At the r²SCAN level, Sr2PdPtSb2 (Pc, #7) (in the Sr2PdPtAs2 lattice) (remark: without LO-TO splitting) shows a top zone-centre optical mode of 270 cm^-1.
At the HSE level, ordered Cd0.5Zn0.5Se (R3m, #160) (-1% biaxial strain parallel to (0001)) shows a cell volume per atom of 26 Å3/atom.
At the PBEsol+SOC level, Ca3Al4Sn2 (P-62m, #189) (remark: doubtful: it includes the strain energy of another functional's geometry) shows an E_f of -0.4 eV atom⁻¹.
At the GGA-PBEsol level, CaPdF5 (C2/c) shows a compression modulus of 76 GPa.
At the r²SCAN+D3(BJ) level, WSTe (R3m, #160) (+2% biaxial strain parallel to (0001)) shows a cell volume per atom of 22 Å3/atom.
According to M08-SO, Sc2SnS4 (R-3m, #166) (in the Sc2GeS4 lattice) (remark: doubtful: the k-points may have missed a band edge, or a crossing of bands) has a calculated VBM–CBM gap of 2.1 eV.
According to WC, BaCaPd2O6 (Amm2, #38) has a calculated VBM–CBM gap of 0.6 eV.
At the r²SCAN level, Na2H2ClF3 (Pm) shows a CBM effective mass of 0.54 m0.
According to r²SCAN, ordered Mo0.5W2.5Co (P-4m2, #115) has an electronic density of states near the Fermi level (within about 0.4 eV) of 0.763 states/eV per atom, a spin polarisation in the vicinity of the Fermi level of -20.60 %, an ω_max(Γ) of the simulation cell of 286.3 cm^-1, a maximum local spin moment of 1.681 Bohr magnetons and a ΔH_mix relative to Mo3Co (Pm-3n) and W3Co (Pm-3n) of -1.637 meV per atom.
At the DFT-LDA level, SrAuCuGe2 (I-4m2, #119) shows an E_f of -0.5 eV atom⁻¹.
According to r²SCAN, Mg2SiGe2 (Cm) has a cell volume per atom of 21 Å3/atom.
At the rVV10 level, Sb3GaS4Te2 (Cm, #8) shows a density of 4.946 g cm⁻³, an average nearest-neighbour interatomic distance of 2.636 Å, a lattice constant a of 19.42 Å, a b-axis lattice constant of 4.060 Å, a unit-cell parameter c of 6.981 Å and a ∠(a, c) of the conventional cell of 93.22 °.
According to r²SCAN, Cd2SnPbPSb3 (P1, #1) has an average nearest-neighbor distance around Pb (CN = 4) of 2.854 Å.
According to PET-OMat-S (machine-learned potential), BaCoIrO6 (P312, #149) has a polycrystalline transverse sound velocity of 2.437 km/s and a Debye temperature derived from elastic moduli of 332.8 K.
According to rVV10, AgZnCl3 (Cmc2_1, #36) has a calculated minimum direct band gap of 2.038 eV.
According to GGA-PBEsol, NiSn4 (I4/mmm, #139) (under biaxial strain of +2.4% in the (001) plane, other dimensions fixed) has an electronic density of states near the Fermi level (within about 0.2 eV) of 0.522 states/eV per atom, an elastic strain energy of 12.92 meV per atom and a ⟨σ∥⟩ (tension positive) of 3.510 GPa.